## zincblende gallium(III) arsenide, iridium-on-gallium substitution, q = +1, S = 1/2, approximately C_3v symmetry
HSE06 results
remark: sensitive to the k-mesh
combined contribution of all arsenic atoms to the net spin magnetisation: 0.37 electrons
combined contribution of all gallium atoms to the net spin magnetisation: 0.19 electrons
combined contribution of all iridium atoms to the net spin magnetisation: 0.44 electrons